Compound & Space group & Functional & Result \\
\hline
tetragonal La5Co2Au & I4/mcm, tetragonal & r2SCAN & d_NN(La–Co) 2.96 Å; d_NN(La–Au) 3.37 Å \\
monoclinic Ba4RhI2Cl & P2/m, monoclinic & r²SCAN+rVV10 & d_NN(Ba–Rh) 2.92 Å; d_NN(Ba–Cl) 3.19 Å; d_NN(Ba–I) 3.51 Å \\
tetragonal La2NiCuBi4 & P-4m2, tetragonal & r²SCAN+rVV10 & d_NN(Cu–Bi) 2.68 Å; d_NN(Ni–Bi) 2.68 Å; Bi–Bi nearest-neighbor distance 3.23 Å; d_NN(La–Ni) 3.26 Å \\
orthorhombic CaSc3S4 & Cmmm, orthorhombic & r2SCAN & d_NN(Sc–S) 2.59 Å; d_NN(Ca–S) 2.71 Å \\
tetragonal Sr3Fe2TiO9 & P4/mmm, tetragonal & r²SCAN+U & d_NN(Fe–O) 1.92 Å; d_NN(Ti–O) 1.94 Å; d_NN(Sr–O) 2.72 Å \\
tetragonal Pd5Cu2Ag & I4/mmm, tetragonal & r2SCAN & d_NN(Cu–Ag) 2.71 Å; d_NN(Pd–Cu) 2.71 Å; Pd–Pd nearest-neighbor distance 2.71 Å \\
trigonal RbPbTmCl6 & P312, trigonal & r²SCAN+rVV10 & d_NN(Tm–Cl) 2.60 Å; d_NN(Pb–Cl) 2.88 Å; d_NN(Rb–Cl) 3.24 Å \\
orthorhombic Ni2Pd3Pt3 & Immm, orthorhombic & r2SCAN & d_NN(Ni–Pt) 2.57 Å; d_NN(Ni–Pd) 2.59 Å; d_NN(Pd–Pt) 2.74 Å \\
Ti4AuAsN2 & P-6m2 & r2SCAN & d_NN(Ti–N) 2.09 Å; d_NN(Ti–As) 2.58 Å; d_NN(Ti–Au) 2.84 Å \\
cubic Sc2NiGa & Fm-3m, cubic & r2SCAN & d_NN(Sc–Ga) 2.82 Å; d_NN(Sc–Ni) 2.82 Å \\
hexagonal Dy3FeGaSe7 & P63, hexagonal & r2SCAN & d_NN(Ga–Se) 2.38 Å; d_NN(Fe–Se) 2.61 Å; d_NN(Dy–Se) 2.87 Å \\
orthorhombic CrIr3 & Pmmn, orthorhombic & r2SCAN & d_NN(Cr–Ir) 2.66 Å; Ir–Ir nearest-neighbor distance 2.66 Å \\